{"formula": "a-Si:H with 10 at.% H (H₁₂Si₁₀₈ model)", "case": "reaction Si-H + CH3OH → Si-OCH3 + H2 of one molecule with one Si-H bond, at one 1.5 Å bond picked as typical, with the attacked Si bonded to H at 1.50, Si at 2.38, Si at 2.39 and Si at 2.41 Å, and the leaving H to 1 Si", "xc": "transition-state theory on r2SCAN+rVV10", "remark": "not checked against measurements; a learned potential made the glass; no tunnelling or back reaction", "log10 of the frequency factor in s⁻¹ at 25 °C, zero-point term included": 13.7, "intrinsic rate constant at 400 °C with the molecule in place at the bond (log10 of the value in s⁻¹)": -6.1, "log10 of the frequency factor in s⁻¹ at 400 °C, zero-point term included": 12.6, "intrinsic rate constant at 900 °C with the molecule in place at the bond (log10 of the value in s⁻¹)": 1.5, "log10 of the frequency factor in s⁻¹ at 900 °C, zero-point term included": 12.2}